DFT results

yttrium aluminum carbide Y3AlC3 [Pmma, No. 51], p-type conduction by r²SCAN + spin-orbit coupling (remark: The undoped crystal's own electrons and holes change the coefficient by 10 μV/K or more up to 10²¹ per cm³ at 300 K, up to 10²¹ at 600 K and up to 10²¹ at 900 K, and the second set's often at heavier doping and lower temperature too. Those values, of which some even have their sign reversed, hang on the overlap, and on giving electrons and holes the same relaxation time. r2SCAN can close a real gap. HSE06 gives these bands no gap) → absolute Seebeck coefficient S(T = 300 K) at doping level N = 1e+18 cm⁻³ 2 uV/K, absolute Seebeck coefficient S(T = 300 K) at doping level N = 1e+19 cm⁻³ 2 uV/K, absolute Seebeck coefficient S(T = 300 K) at doping level N = 1e+20 cm⁻³ 2 uV/K, absolute Seebeck coefficient S(T = 300 K) at doping level N = 1e+21 cm⁻³ -1 uV/K
rock-salt MgSe [Fm-3m], holes by r²SCAN + spin-orbit coupling → absolute Seebeck coefficient S(T = 300 K) at doping level N = 1e+18 cm⁻³ 559 uV/K, absolute Seebeck coefficient S(T = 300 K) at doping level N = 1e+19 cm⁻³ 362 uV/K, absolute Seebeck coefficient S(T = 300 K) at doping level N = 1e+20 cm⁻³ 181 uV/K, absolute Seebeck coefficient S(T = 300 K) at doping level N = 1e+21 cm⁻³ 66 uV/K
ordered Zr0.5Ti0.5O2 [I4_1/a, No. 88], p-type conduction by r²SCAN + spin-orbit coupling → absolute Seebeck coefficient S(T = 300 K) at doping level N = 1e+18 cm⁻³ 659 uV/K, absolute Seebeck coefficient S(T = 300 K) at doping level N = 1e+19 cm⁻³ 461 uV/K, absolute Seebeck coefficient S(T = 300 K) at doping level N = 1e+20 cm⁻³ 270 uV/K, absolute Seebeck coefficient S(T = 300 K) at doping level N = 1e+21 cm⁻³ 127 uV/K
ordered BaHf0.5Ti0.5O3 [P4mm, No. 99], electron transport by HSE06 + spin-orbit coupling → absolute Seebeck coefficient S(T = 300 K) at doping level N = 1e+18 cm⁻³ -491 uV/K, absolute Seebeck coefficient S(T = 300 K) at doping level N = 1e+19 cm⁻³ -295 uV/K, absolute Seebeck coefficient S(T = 300 K) at doping level N = 1e+20 cm⁻³ -124 uV/K, absolute Seebeck coefficient S(T = 300 K) at doping level N = 1e+21 cm⁻³ -40 uV/K